Computed values

According to PBEsol on r2SCAN+rVV10 geometries, a short-circuited TaN(111)/Hf0.5Zr0.5O2(001)/TaN(111) capacitor with a polar Pca2_1 film and Ta-terminated electrodes (8-cation-layer single-domain film, chemically ordered alloy, rock-salt TaN electrodes strained to match it, abrupt interfaces, polarization relative to cubic fluorite, H-enriched top interface (1/2 atom added per outermost cation), polarized toward the top electrode) (remark: not checked against measurements; an electrode reconstructed; an electrode reconstructed in the reference capacitor; includes any change in the interface's reconstruction) has an energy change from the stoichiometric interface, relative to H2 at 0 K, uncorrected of -1.08 eV per H added.
At the r2SCAN+rVV10 level, a short-circuited TiN(111)/ZrO2(001)/TiN(111) capacitor with a polar Pca2_1 film and Ti-terminated electrodes (8 cation planes thick, rock-salt TiN strained to fit the film, abrupt single-domain model, polarization counted from cubic fluorite, with 1/2 H added for each outermost cation at its top interface, polarized away from the top interface) (remark: not checked against measurements; includes any change in the interface's reconstruction) shows an energy change from the stoichiometric interface, relative to H2 at 0 K, uncorrected of -0.70 eV per H added.